Simulation summary

Calculations on Ca2CoO4 [Immm] with r²SCAN+U yield an absorption cross section per particle volume (C$_{abs}$/V) for a small sphere immersed in water, 400 to 700 nm of 19 μm²/μm³ and an absorption cross section per particle volume (C$_{abs}$/V) for a small sphere immersed in water, 700 to 1350 nm of 12 μm²/μm³.

Calculations on orthorhombic Al$_6$Cu$_6$Ca [Immm] with r2SCAN yield an absorption cross section per particle volume (C$_{abs}$/V) for a small sphere immersed in water, 400 to 700 nm of 14 μm²/μm³ and an absorption cross section per particle volume (C$_{abs}$/V) for a small sphere immersed in water, 700 to 1350 nm of 4.0 μm²/μm³.

Calculations on tetragonal Ga$_2$CaSrN$_2$ [P4mm] with r2SCAN yield an absorption cross section per particle volume (C$_{abs}$/V) for a small sphere immersed in water, 400 to 700 nm of 25 μm²/μm³ and an absorption cross section per particle volume (C$_{abs}$/V) for a small sphere immersed in water, 700 to 1350 nm of 7.6 μm²/μm³.

Calculations on orthorhombic TiZr$_3$ [Imm2] with r2SCAN yield an absorption cross section per particle volume (C$_{abs}$/V) for a small sphere immersed in water, 400 to 700 nm of 12 μm²/μm³ and an absorption cross section per particle volume (C$_{abs}$/V) for a small sphere immersed in water, 700 to 1350 nm of 3.6 μm²/μm³.

Calculations on monoclinic Zn$_7$Pt$_4$Sr$_3$ [C2/m] with r2SCAN yield an absorption cross section per particle volume (C$_{abs}$/V) for a small sphere immersed in water, 400 to 700 nm of 23 μm²/μm³ and an absorption cross section per particle volume (C$_{abs}$/V) for a small sphere immersed in water, 700 to 1350 nm of 4.2 μm²/μm³.

Calculations on trigonal ZnNiSb$_2$ [P$\bar{3}$m1] with r2SCAN yield an absorption cross section per particle volume (C$_{abs}$/V) for a small sphere immersed in water, 400 to 700 nm of 14 μm²/μm³ and an absorption cross section per particle volume (C$_{abs}$/V) for a small sphere immersed in water, 700 to 1350 nm of 3.0 μm²/μm³.

Calculations on tetragonal Ga$_2$CuIr$_4$Fe [P4/mmm] with r2SCAN yield an absorption cross section per particle volume (C$_{abs}$/V) for a small sphere immersed in water, 400 to 700 nm of 12 μm²/μm³ and an absorption cross section per particle volume (C$_{abs}$/V) for a small sphere immersed in water, 700 to 1350 nm of 5.4 μm²/μm³.

With r²SCAN+rVV10, we obtain for orthorhombic InBaAs [Pnma] an absorption cross section per particle volume (C$_{abs}$/V) for a small sphere immersed in water, 400 to 700 nm of 11 μm²/μm³ and an absorption cross section per particle volume (C$_{abs}$/V) for a small sphere immersed in water, 700 to 1350 nm of 3.7 μm²/μm³.

With r²SCAN+rVV10, we obtain for tetragonal Au$_4$Ba$_2$GeSb$_3$ [P$\bar{4}$m2] an absorption cross section per particle volume (C$_{abs}$/V) for a small sphere immersed in water, 400 to 700 nm of 17 μm²/μm³ and an absorption cross section per particle volume (C$_{abs}$/V) for a small sphere immersed in water, 700 to 1350 nm of 8.4 μm²/μm³.

With r2SCAN, we obtain for orthorhombic Mn$_4$MgP$_2$ [Cmmm] an absorption cross section per particle volume (C$_{abs}$/V) for a small sphere immersed in water, 400 to 700 nm of 13 μm²/μm³ and an absorption cross section per particle volume (C$_{abs}$/V) for a small sphere immersed in water, 700 to 1350 nm of 4.9 μm²/μm³.

Calculations on C15 Rh$_2$Y with r2SCAN yield an absorption cross section per particle volume (C$_{abs}$/V) for a small sphere immersed in water, 400 to 700 nm of 13 μm²/μm³ and an absorption cross section per particle volume (C$_{abs}$/V) for a small sphere immersed in water, 700 to 1350 nm of 2.9 μm²/μm³.

Calculations on tetragonal InNi$_2$Nb$_2$ [P4/mbm] with r2SCAN yield an absorption cross section per particle volume (C$_{abs}$/V) for a small sphere immersed in water, 400 to 700 nm of 11 μm²/μm³ and an absorption cross section per particle volume (C$_{abs}$/V) for a small sphere immersed in water, 700 to 1350 nm of 3.8 μm²/μm³.

With r2SCAN, we obtain for monoclinic CuLa$_2$SiN [P2$_1$/m] an absorption cross section per particle volume (C$_{abs}$/V) for a small sphere immersed in water, 400 to 700 nm of 15 μm²/μm³ and an absorption cross section per particle volume (C$_{abs}$/V) for a small sphere immersed in water, 700 to 1350 nm of 8.0 μm²/μm³.

Calculations on orthorhombic AlAu$_8$Sc$_2$ [Immm] with r2SCAN yield an absorption cross section per particle volume (C$_{abs}$/V) for a small sphere immersed in water, 400 to 700 nm of 18 μm²/μm³ and an absorption cross section per particle volume (C$_{abs}$/V) for a small sphere immersed in water, 700 to 1350 nm of 4.9 μm²/μm³.

With r2SCAN, we obtain for orthorhombic Ta$_7$B$_4$C$_4$ [Immm] an absorption cross section per particle volume (C$_{abs}$/V) for a small sphere immersed in water, 400 to 700 nm of 11 μm²/μm³ and an absorption cross section per particle volume (C$_{abs}$/V) for a small sphere immersed in water, 700 to 1350 nm of 4.9 μm²/μm³.

With r2SCAN, we obtain for KLi6RhO6 [R-3m] an absorption cross section per particle volume (C$_{abs}$/V) for a small sphere immersed in water, 400 to 700 nm of 10 μm²/μm³ and an absorption cross section per particle volume (C$_{abs}$/V) for a small sphere immersed in water, 700 to 1350 nm of 2.3 μm²/μm³.

With r2SCAN, we obtain for orthorhombic InPt$_4$La [Cmmm] an absorption cross section per particle volume (C$_{abs}$/V) for a small sphere immersed in water, 400 to 700 nm of 17 μm²/μm³ and an absorption cross section per particle volume (C$_{abs}$/V) for a small sphere immersed in water, 700 to 1350 nm of 5.1 μm²/μm³.

With r2SCAN, we obtain for rhombohedral Rh$_9$La$_2$Ba [R$\bar{3}$m] an absorption cross section per particle volume (C$_{abs}$/V) for a small sphere immersed in water, 400 to 700 nm of 13 μm²/μm³ and an absorption cross section per particle volume (C$_{abs}$/V) for a small sphere immersed in water, 700 to 1350 nm of 3.6 μm²/μm³.

With r2SCAN, we obtain for cubic Al$_2$Tm [Fd$\bar{3}$m] an absorption cross section per particle volume (C$_{abs}$/V) for a small sphere immersed in water, 400 to 700 nm of 11 μm²/μm³ and an absorption cross section per particle volume (C$_{abs}$/V) for a small sphere immersed in water, 700 to 1350 nm of 3.9 μm²/μm³.

With r2SCAN, we obtain for tetragonal ZnTi$_8$ [I4/mmm] an absorption cross section per particle volume (C$_{abs}$/V) for a small sphere immersed in water, 400 to 700 nm of 14 μm²/μm³ and an absorption cross section per particle volume (C$_{abs}$/V) for a small sphere immersed in water, 700 to 1350 nm of 4.6 μm²/μm³.

With r2SCAN, we obtain for orthorhombic SnIn$_5$La$_2$ [Pbam] an absorption cross section per particle volume (C$_{abs}$/V) for a small sphere immersed in water, 400 to 700 nm of 16 μm²/μm³ and an absorption cross section per particle volume (C$_{abs}$/V) for a small sphere immersed in water, 700 to 1350 nm of 3.6 μm²/μm³.

Calculations on Y5ZnS4 [I4/m] with r2SCAN yield an absorption cross section per particle volume (C$_{abs}$/V) for a small sphere immersed in water, 400 to 700 nm of 31 μm²/μm³ and an absorption cross section per particle volume (C$_{abs}$/V) for a small sphere immersed in water, 700 to 1350 nm of 7.0 μm²/μm³.

Calculations on tetragonal ZnCuLaGe$_2$ [I$\bar{4}$m2] with r2SCAN yield an absorption cross section per particle volume (C$_{abs}$/V) for a small sphere immersed in water, 400 to 700 nm of 13 μm²/μm³ and an absorption cross section per particle volume (C$_{abs}$/V) for a small sphere immersed in water, 700 to 1350 nm of 5.0 μm²/μm³.

Calculations on tetragonal TaTi$_2$ScC$_4$ [I4/mmm] with r2SCAN yield an absorption cross section per particle volume (C$_{abs}$/V) for a small sphere immersed in water, 400 to 700 nm of 13 μm²/μm³ and an absorption cross section per particle volume (C$_{abs}$/V) for a small sphere immersed in water, 700 to 1350 nm of 6.2 μm²/μm³.

Calculations on HfSnBi [P4/nmm] with r²SCAN+rVV10 yield an absorption cross section per particle volume (C$_{abs}$/V) for a small sphere immersed in water, 400 to 700 nm of 9.5 μm²/μm³ and an absorption cross section per particle volume (C$_{abs}$/V) for a small sphere immersed in water, 700 to 1350 nm of 5.8 μm²/μm³.

Calculations on orthorhombic NiZr [Pmma] with r2SCAN yield an absorption cross section per particle volume (C$_{abs}$/V) for a small sphere immersed in water, 400 to 700 nm of 13 μm²/μm³ and an absorption cross section per particle volume (C$_{abs}$/V) for a small sphere immersed in water, 700 to 1350 nm of 5.0 μm²/μm³.

Calculations on monoclinic Al$_6$GaZn$_5$ [P2/m] with r2SCAN yield an absorption cross section per particle volume (C$_{abs}$/V) for a small sphere immersed in water, 400 to 700 nm of 4.3 μm²/μm³ and an absorption cross section per particle volume (C$_{abs}$/V) for a small sphere immersed in water, 700 to 1350 nm of 1.0 μm²/μm³.

Calculations on rhombohedral AlZn$_2$Au$_4$Cu [R$\bar{3}$m] with r2SCAN yield an absorption cross section per particle volume (C$_{abs}$/V) for a small sphere immersed in water, 400 to 700 nm of 17 μm²/μm³ and an absorption cross section per particle volume (C$_{abs}$/V) for a small sphere immersed in water, 700 to 1350 nm of 2.4 μm²/μm³.

Calculations on tetragonal Al$_2$CuRhLa [P4/nmm] with r2SCAN yield an absorption cross section per particle volume (C$_{abs}$/V) for a small sphere immersed in water, 400 to 700 nm of 21 μm²/μm³ and an absorption cross section per particle volume (C$_{abs}$/V) for a small sphere immersed in water, 700 to 1350 nm of 5.2 μm²/μm³.

With r2SCAN, we obtain for tetragonal Au$_5$CuSi [P4/mmm] an absorption cross section per particle volume (C$_{abs}$/V) for a small sphere immersed in water, 400 to 700 nm of 26 μm²/μm³ and an absorption cross section per particle volume (C$_{abs}$/V) for a small sphere immersed in water, 700 to 1350 nm of 2.3 μm²/μm³.

With r2SCAN, we obtain for Ba2Pd6SiP [R-3m] an absorption cross section per particle volume (C$_{abs}$/V) for a small sphere immersed in water, 400 to 700 nm of 18 μm²/μm³ and an absorption cross section per particle volume (C$_{abs}$/V) for a small sphere immersed in water, 700 to 1350 nm of 7.5 μm²/μm³.

With r2SCAN, we obtain for tetragonal ZrScLa$_2$O [P4/mmm] an absorption cross section per particle volume (C$_{abs}$/V) for a small sphere immersed in water, 400 to 700 nm of 18 μm²/μm³ and an absorption cross section per particle volume (C$_{abs}$/V) for a small sphere immersed in water, 700 to 1350 nm of 4.3 μm²/μm³.